First-principles data

DFT (PBEsol) gives a neutral Al vacancy in Ag7Al [Fm-3m] (32-atom cell, Al-rich) (remark: doubtful) a formation energy E_f of 1.46 eV.

RPA@r²SCAN gives hexagonal Hf3N [P6_322, No. 182] a formation energy from the elements of -0.96 eV per atom.

DFT-LDA gives a neutral silicon monovacancy (next to 4 Ge) in tetragonal SnGeSi [I-4m2, No. 119] (supercell of 30 atoms) a theoretical largest Eg near the Fermi energy of 0.214 eV and a theoretical energy of the lowest unoccupied state relative to the highest occupied state of 0.000 eV.

DFT (PBEsol) gives orthorhombic V5Co(010) [Cmmm, No. 65] (slab thickness = 12.2 Å) a DOS within ~0.2 eV of EF of 1.327 states/eV per atom.